Computed values

RPA@r2SCAN gives AgSc2Cd (space group P4/mmm) a formation energy of -0.28 eV/atom.
PET-OMat-S (machine-learned potential) predicts that Ru3WSi2 (space group P4/mmm) has a formation energy of -0.44 eV/atom.
vdW-DF-C09 predicts that Sn3S5Te (space group P31m) (remark: doubtful: it relaxed to a cell whose proportions differ from the given one's by over 8%) has a formation energy of -0.57 eV/atom.
MS0 predicts that HfSnO3 (space group R3m) (R3m starting geometry) has a formation energy of -2.66 eV/atom.